{"compound": "RuCuAl4 intermetallic", "space_group": "I422", "system": "(100) slab, 5.9 Å film", "method": "r2SCAN meta-GGA", "workfunction [eV]": 4.37}
{"compound": "GaAlN2", "space_group": "P3m1", "system": "(11-20) surface, 9.5 Å film", "method": "DFT-LDA", "remark": "doubtful: it includes the strain energy of another functional's geometry", "γ_surf [J m-2]": 2.24}
{"compound": "beta1-Cu3Al", "system": "(110) slab, 8.3 Å film", "method": "r2SCAN meta-GGA", "electronic DOS in a window of about ±0.2 eV centered on the Fermi energy [states/eV per atom]": 0.334}
{"compound": "Sn3Se3S2O", "system": "sheet", "method": "HSE03", "remark": "doubtful: it includes the strain energy of another functional's geometry", "alloy formation energy referenced to the corresponding Sn3Se4S2 and Sn3S2O4 sheets [meV atom⁻¹]": 50.76}
{"compound": "InGaAlN3", "space_group": "P21", "method": "PET-OMAD-S+D3(BJ) (machine-learned potential)", "lowest q = 0 optical phonon frequency ν_opt (minus sign if imaginary) [cm-1]": 117.1}
{"compound": "Sb", "space_group": "C2/m", "system": "under +0.75% of biaxial strain in the (11-20) plane", "method": "GGA-PBE", "remark": "doubtful", "electronic DOS in a window of about ±0.4 eV centered on the Fermi energy [states/eV per atom]": 0.178}
{"compound": "wurtzite GaN", "method": "MS2", "calculated smallest valence-to-conduction band gap at the same k-point [eV]": 1.816, "measured": "band gap 3.5 eV (bulk)"}
{"compound": "AlIn2GaO6", "space_group": "P-6m2", "method": "HSE06 hybrid DFT", "calculated width of the largest electronic gap close to EF [eV]": 3.240, "calculated E_gap (HOMO-LUMO) [eV]": 3.240}
{"compound": "Al2B3N5", "space_group": "C2", "system": "(100) slab, 9.4 Å film", "method": "HSE06@PBE", "IP [eV]": 6.52}
{"compound": "SiGe2C", "space_group": "P-4m2", "method": "GFN1-xTB (tight binding)", "electronic DOS in a window of about ±0.4 eV centered on the Fermi energy [states/eV per atom]": 0.129, "Ge3C–Si3C mixing energy (P-4m2 endmembers as reference) [meV atom⁻¹]": 204.1}
{"compound": "baddeleyite (ZrO2)", "system": "(001) slab, 8.0 Å film", "method": "GGA-PBE", "E_vac − E_CBM [eV]": 3.20, "measured": "ZrO2 (phase not stated): electron affinity 2.5 eV"}
{"compound": "BaSeO4", "space_group": "Pnma", "system": "(100) surface, 4.6 Å film", "method": "GGA-PBE", "average nearest-neighbor distance [Å]": 1.848, "slab thickness d between the centres of the outermost atoms [Å]": 4.146, "shortest interatomic contact [Å]": 1.655}
{"compound": "HfZrSi2O8", "space_group": "I-4m2", "system": "Bi substituting for Si (Bi_Si) (site 1 of 2), 1 in 6", "method": "GGA-PBE", "net spin magnetisation per cell [μB]": 1, "max. atomic spin moment ms [μB]": 0.271}
{"compound": "Cu3Sn", "space_group": "P63/mmc", "system": "(0001) surface, 4.3 Å film", "method": "r²SCAN+D3(BJ)", "electronic DOS in a window of about ±0.2 eV centered on the Fermi energy [states/eV per atom]": 0.483}
{"compound": "InYAl2N4", "space_group": "P3m1", "system": "(11-20) surface, 8.5 Å film", "method": "GGA-PBE", "average nearest-neighbor distance [Å]": 1.945, "slab thickness d between the centres of the outermost atoms [Å]": 7.397, "shortest interatomic contact [Å]": 1.810}
{"compound": "MgAl2 intermetallic", "space_group": "P-3m1", "system": "neutral Mg-site vacancy (V_Mg), 24-atom cell, Al-rich", "method": "DFT-LDA", "remark": "doubtful: it includes the strain energy of another functional's geometry", "formation energy [eV]": 0.97}